{"formula": "Al2MgSe4", "sg": "P-42m, no. 111", "case": "neutral aluminum-on-magnesium antisite, 28-atom simulation cell", "xc": "r²SCAN", "remark": "doubtful", "net spin moment of the cell [μB]": 0.352, "largest spin moment on one atom [μB]": 0.023}
{"formula": "lithium oxide", "sg": "Pnma, no. 62", "case": "palladium incorporated on the lithium sublattice (3-fold site), x_Pd = 12.5%", "xc": "AM05", "net spin moment of the cell [μB]": 1, "largest spin moment on one atom [μB]": 0.600}
{"formula": "MgCdSTe", "sg": "I212121", "case": "As substituting for S, 1 in 8", "xc": "mBEEF", "net spin moment of the cell [μB]": 1, "largest spin moment on one atom [μB]": 0.309}
{"formula": "CrCdTlCl6", "sg": "P312, no. 149", "case": "neutral cadmium-on-chlorine antisite, 27-atom simulation cell", "xc": "PBEsol", "net spin moment of the cell [μB]": 10, "largest spin moment on one atom [μB]": 3.309}
{"formula": "kyanite (Al2SiO5)", "sg": "P-1", "case": "Pt substituting for Al (site 4 of 4), 1 in 8", "xc": "PBEsol", "net spin moment of the cell [μB]": 1, "largest spin moment on one atom [μB]": 0.537}
{"formula": "SnZnSi2O7", "sg": "C2/c, no. 15", "case": "neutral zinc-on-tin antisite, 44-atom simulation cell", "xc": "PBEsol", "net spin moment of the cell [μB]": 1.998, "largest spin moment on one atom [μB]": 0.197}
{"formula": "2H-aluminum nitride", "case": "iridium incorporated on the aluminum sublattice, 1 in every 24 substituted", "xc": "PBEsol", "net spin moment of the cell [μB]": 2}
{"formula": "Al3PAs2", "sg": "I-4m2, no. 119", "case": "neutral hydrogen in an interstitial position, 30-atom simulation cell", "xc": "r²SCAN+D3(BJ)", "remark": "doubtful: the run may have ended in a false, metastable or unconverged electronic or spin state", "net spin moment of the cell [μB]": 0.001, "largest spin moment on one atom [μB]": 0.000}
{"formula": "SrY2F8", "sg": "C2", "case": "O substituting for F (site 3 of 4), 1 in 24", "xc": "r²SCAN+D3(BJ)", "net spin moment of the cell [μB]": 1, "largest spin moment on one atom [μB]": 0.872}
{"formula": "MnSrTeO6", "sg": "P312, no. 149", "case": "neutral strontium self-interstitial, 27-atom simulation cell", "xc": "r²SCAN", "net spin moment of the cell [μB]": 11, "largest spin moment on one atom [μB]": 3.393}
{"formula": "CuAlTe2", "sg": "I-42d", "case": "Re substituting for Cu, 1 in 10", "xc": "r²SCAN", "net spin moment of the cell [μB]": 2, "largest spin moment on one atom [μB]": 1.102}
{"formula": "cesium tetrachloroplatinate", "sg": "P4/mmm, no. 123", "case": "neutral cesium-site vacancy, 28-atom simulation cell", "xc": "WC", "net spin moment of the cell [μB]": 1, "largest spin moment on one atom [μB]": 0.146}
{"formula": "CoRh2Fe", "sg": "I-4m2, no. 119", "case": "neutral cobalt-site vacancy, 32-atom simulation cell", "xc": "PBEsol", "remark": "doubtful", "net spin moment of the cell [μB]": 30.89}
{"formula": "ordered Ga0.75Al0.25P0.5As0.5", "sg": "Cmm2, no. 35", "case": "neutral gallium-on-arsenic antisite, 32-atom simulation cell", "xc": "r²SCAN", "remark": "doubtful: the moment doesn't fit the electron count, so bands are partly filled on this k-mesh", "net spin moment of the cell [μB]": 0.889, "largest spin moment on one atom [μB]": 0.137}
{"formula": "CrZr3Hf2N6", "sg": "P-3m1, no. 164", "case": "molybdenum incorporated on the hafnium sublattice, 1 in every 6 substituted", "xc": "r²SCAN", "remark": "doubtful", "net spin moment of the cell [μB]": 7.432}
{"formula": "iron(II,III) oxide", "sg": "Fd-3m, no. 227", "case": "tungsten incorporated on the iron sublattice (4-fold site), 1 in every 12 substituted", "xc": "HISS", "net spin moment of the cell [μB]": 48, "largest spin moment on one atom [μB]": 4.114}